Computed values

Compound, Symmetry, Case, Theory, Result
wurtzite MgO, P63mc, -3% biaxial strain in the (11-20) plane, DFT (PBEsol), strain perpendicular to the (11-20) plane 3.619 %
Zn6WO8, Fm-3m, -, SevenNet-l3i5 (machine-learned potential), mean atomic volume 11.1 A^3/atom